Calculated properties

Formula; Space group; Theory; Result
Mo3Cr; Fm-3m; r2SCAN; "nearest neighbours (Mo–Cr) 2.68 Å; nearest neighbours (Mo–Mo) 2.68 Å"
Co(SO4)2; P1; HSE06; computed least direct gap 1.41 eV
CaPmReN4; P21/m; r2SCAN; "electron density of states mass 1.6 m_e; effective density of conduction states at 300 K 4.9e+19 per cm³; distance to the next conduction band 0.55 eV; hole mass 1.4 m_e; hole density of states mass 3.2 m_e; effective density of valence states at 300 K 1.4e+20 per cm³"
TiPd3In; C2/m; r2SCAN; "unscreened plasma energy of free electrons 3.06 eV; least unscreened plasma energy over polarisations 2.54 eV; lowest plasmon 10.47 eV; plasmonic quality −ε1/ε2 at 633 nm 0.01; sunlight absorbed by an opaque piece 41 %; daylight through a 10 nm film 18 %"